tetragonal zinc silicon nitride (P41212) was studied in r2SCAN, where its ρ_calc equals 4.75 g cm⁻³, its energy relative to competing phases equals 46 meV atom⁻¹ and its cohesive energy per atom equals 4.85 eV per atom. Within r2SCAN, Sc5Ge2 (P-1) is found to have a ρ_calc of 4.11 g cm⁻³, an energy relative to competing phases of 48 meV atom⁻¹, a cohesive energy per atom of 4.64 eV per atom and a DOS(EF) of 0.65 per eV per atom. Within r2SCAN, orthorhombic Ge2WO5 (Pbcn) is found to have a ρ_calc of 5.88 g cm⁻³, an energy relative to competing phases of 217 meV atom⁻¹ and a cohesive energy per atom of 5.37 eV per atom. tetragonal TiScSi (P4/nmm) was studied in r2SCAN, where its ρ_calc equals 3.68 g cm⁻³, its cohesive energy per atom equals 5.20 eV per atom and its DOS(EF) equals 0.608 per eV per atom. Te2Se (P63mc) was studied in r2SCAN+rVV10, where its ρ_calc equals 6.07 g cm⁻³, its energy relative to competing phases equals 56 meV atom⁻¹ and its cohesive energy per atom equals 2.53 eV per atom. monoclinic HfMn2Se4 (P2/m) was studied in r2SCAN+rVV10, where its ρ_calc equals 6.57 g cm⁻³, its energy relative to competing phases equals 37 meV atom⁻¹ and its cohesive energy per atom equals 4.65 eV per atom. Within r2SCAN+rVV10, monoclinic ZrAl2S5 (P21/m) is found to have a ρ_calc of 2.88 g cm⁻³, an energy relative to competing phases of 67 meV atom⁻¹ and a cohesive energy per atom of 5.00 eV per atom. monoclinic Ra2SiO4 (C2/c) was studied in r2SCAN, where its ρ_calc equals 7.07 g cm⁻³, its energy relative to competing phases equals 78 meV atom⁻¹ and its cohesive energy per atom equals 5.79 eV per atom. orthorhombic RbB4CN3 (Amm2) was studied in r2SCAN+rVV10, where its ρ_calc equals 2.39 g cm⁻³ and its cohesive energy per atom equals 6.37 eV per atom. trigonal V7NbTe8 (P-3m1) was studied in r2SCAN+rVV10, where its ρ_calc equals 6.71 g cm⁻³, its energy relative to competing phases equals 45 meV atom⁻¹ and its cohesive energy per atom equals 4.41 eV per atom. Cr4Sb2P3 (C2/m) was studied in r2SCAN+rVV10, where its ρ_calc equals 5.69 g cm⁻³, its energy relative to competing phases equals 126 meV atom⁻¹, its cohesive energy per atom equals 3.77 eV per atom and its DOS(EF) equals 0.55 per eV per atom. Within PBEsol, orthorhombic Co2Zr6C5N (Pmmm) is found to have a ρ_calc of 6.96 g cm⁻³, an energy relative to competing phases of 64 meV atom⁻¹ and a DOS(EF) of 0.36 per eV per atom. monoclinic Au2Mn2O5 (C2/m) was studied in r2SCAN+U, where its ρ_calc equals 7.93 g cm⁻³, its energy relative to competing phases equals 76 meV atom⁻¹ and its DOS(EF) equals 0.14 per eV per atom. orthorhombic Fe6V11B2 (Cmmm) was studied in r2SCAN, where its ρ_calc equals 6.66 g cm⁻³, its cohesive energy per atom equals 5.07 eV per atom and its DOS(EF) equals 0.528 per eV per atom. monoclinic VCo2O5 (C2/c) was studied in r2SCAN+U, where its ρ_calc equals 4.46 g cm⁻³ and its energy relative to competing phases equals 91 meV atom⁻¹. rhombohedral Cr2NiGeO6 (R3) was studied in r2SCAN+U, where its ρ_calc equals 5.72 g cm⁻³ and its energy relative to competing phases equals 30 meV atom⁻¹. VN (P63/mmc) (no spin) was studied in r2SCAN, where its ρ_calc equals 6.29 g cm⁻³, its cohesive energy per atom equals 5.95 eV per atom and its DOS(EF) equals 0.541 per eV per atom. As measured, VN (B1 rock-salt, Fm-3m) has a density of 6.04 g/cm³ (directly measured, not X-ray). As measured, VN (Fm-3m) has a cohesive energy of 293 kcal/mol. CoGe (Pnma) (no spin) was studied in r2SCAN, where its ρ_calc equals 8.52 g cm⁻³, its cohesive energy per atom equals 4.35 eV per atom and its DOS(EF) equals 0.729 per eV per atom. When CoGe (Ni3Sn4 type, C2/m) is measured, the density is 8.24 g/cm³ (pycnometric). Within r2SCAN, cubic bismuth orthoniobate (P213) is found to have a ρ_calc of 6.37 g cm⁻³, an energy relative to competing phases of 106 meV atom⁻¹ and a cohesive energy per atom of 5.54 eV per atom. Measurements on BiNbO4 (phase not stated) find a density of 7.297 g/cm³ (from XRD lattice parameters). Within r2SCAN, triclinic MoCoSrN3 (P-1) is found to have a ρ_calc of 5.48 g cm⁻³, an energy relative to competing phases of 119 meV atom⁻¹ and a cohesive energy per atom of 4.97 eV per atom. Within r2SCAN, Mn5Ir3 (P-4m2) is found to have a ρ_calc of 12.81 g cm⁻³, an energy relative to competing phases of 25 meV atom⁻¹, a cohesive energy per atom of 5.08 eV per atom and a DOS(EF) of 0.55 per eV per atom. trigonal Ni6NdCa (P3m1) was studied in r2SCAN, where its ρ_calc equals 7.70 g cm⁻³, its energy relative to competing phases equals 7 meV atom⁻¹ and its DOS(EF) equals 0.73 per eV per atom. Within r2SCAN, tetragonal Zn2PdNb (P4/mmm) is found to have a ρ_calc of 9.18 g cm⁻³, an energy relative to competing phases of 84 meV atom⁻¹, a cohesive energy per atom of 3.68 eV per atom and a DOS(EF) of 0.39 per eV per atom. MnRhB (Pnma) was studied in r2SCAN, where its ρ_calc equals 8.22 g cm⁻³, its energy relative to competing phases equals 60 meV atom⁻¹, its cohesive energy per atom equals 5.37 eV per atom and its DOS(EF) equals 0.30 per eV per atom.